DFT results

Compound	Symmetry	Case	Method	Result
MgVRu2(110) surface	P4/mmm	film thickness 8.4 Å	TM	density of states within about 0.2 eV of the Fermi level 0.826 states/eV per atom
Hf2MoPt	Fm-3m	Ag atom occupying a Pt lattice site (Ag_Pt), 1/8 substitution	r²SCAN	density of states within about 0.4 eV of the Fermi level 0.421 states/eV per atom
LaRhIn2(001) surface	Cmcm	film thickness 7.9 Å	HISS	work function 3.87 eV
ZrTa3Ga2(110) surface	Fmm2	film thickness 8.9 Å	PBEsol	work function 4.08 eV